{"compound": "cassiterite (SnO2)", "system": "oxygen self-interstitial (O_i), charge +1, spin 1/2, about C1 symmetry, nucleus: Sn with 6 O at 2.04 to 2.09 Å, 3.41 Å from the atom with the most spin", "method": "DFT-HSE06", "remark": "the isotropic part lacks core polarization", "A(¹¹⁹Sn) principal value (smallest in magnitude) [MHz]": -4.34, "A(¹¹⁹Sn) principal value (middle in magnitude) [MHz]": -4.52, "largest-magnitude principal value of the ¹¹⁹Sn hyperfine tensor [MHz]": -6.53}